Simulation summary

| Crystal | Space group | Case | Functional | Remark | Result |
|---|---|---|---|---|---|
| Ir(111), with a quarter layer of O in fcc hollows (2×2) | - | C atom (in C2H7NSi; bonded to 3 H and N; one of 2 alike) of reacted SiH3(NMe2) (split into C2H7NSi (on Ir and O), H (on Ir) and OH (with O from the slab, with no bond to the surface)), coverage 0.98 per nm² | r2SCAN ΔSCF on r2SCAN+rVV10 geometries | its lab check passed, but had no case like this; other products may be lower | C 1s BE (vs. E_F, one-point calibration to experiment) 284.88 eV |
| α-aluminum oxide | R-3c | O vacancy paired with a La atom occupying an Al lattice site, charge +1, spin 1/2, about C1 symmetry, nucleus: O with 4 Al at 1.85 to 1.98 Å, 1.95 Å from the atom with the most spin | r2SCAN on HSE06 geometries | - | electric quadrupole interaction constant eQV_zz/h of O-17 2.52 MHz; site spin magnetisation (Voronoi-cell integration) 0.053 electrons |
| oxygen-vacancy–fluorine complex near the interface of m-HfO2(001) grown on a-SiO2 | - | 0.2 Å into the monoclinic HfO2 from interface 1 | r2SCAN meta-GGA | one site in one model; the defect moves or rebonds away from this site; includes a wider rearrangement of the stack; its depth differs with its charge; not checked against measurements | binding energy (positive if bound) relative to interstitial F 4.7 Å into the amorphous SiO2 (Fermi level at the VBM of monoclinic HfO2) 2.03 eV; binding energy (positive if bound) relative to interstitial F 4.7 Å into the amorphous SiO2 (Fermi level at mid-gap of monoclinic HfO2) 2.03 eV; binding energy (positive if bound) relative to interstitial F 4.7 Å into the amorphous SiO2 (Fermi level at the CBM of monoclinic HfO2) 1.43 eV |
| reaction cyclo[C(CH2)CHCHCHCH]* → cyclo[C(CH2)CCHCHCH]* + H* on Al-terminated D023-ZrAl3(110) | - | - | harmonic transition-state theory on r2SCAN+rVV10//rev-vdW-DF2 | the same calculation in rev-vdW-DF2 missed its lab check on barriers | log10(k_f/s⁻¹) at 200 °C 0.6; log10(k_f/s⁻¹) at 300 °C 2.7; log10(k_f/s⁻¹) at 400 °C 4.1; base-10 logarithm of the per-site reverse rate constant in s⁻¹ at 300 °C and unit coverages 5.6; base-10 logarithm of the reactive sticking coefficient at 300 °C 0.0 |